First-principles data

Crystal & Symmetry & System & Theory & Remark & Effective mass of electrons [m_0] \\
\hline
Ba$_2$La$_2$O$_5$ & P4/mmm & - & hybrid DFT (HSE06) & - & 0.41 \\
CuPN2 & I-42d & -0.8% biaxial strain in the (100) plane & DFT-PBEsol & - & 0.42 \\
KH2PO3S & Cm & +3% biaxial strain in the (001) plane & LAK & - & 0.45 \\
Cs$_3$Rb$_2$CuBiSb & R3m & - & DFT-PBEsol & - & 0.17 \\
ordered Zr$_{0.75}$Ti$_{0.25}$O$_2$ & I$\bar{4}$2m & - & hybrid DFT (HSE06) & doubtful & 2.57 \\
Al$_4$GaNP$_4$ & Imm2 & under uniaxial strain of -1% in the [001] direction & DFT (r2SCAN) & - & 0.24 \\
SrYF$_5$ & P4/mmm & - & WC & - & 0.84 \\
bismuth niobate & C2/c & - & DFT (r2SCAN) & - & 1.16 \\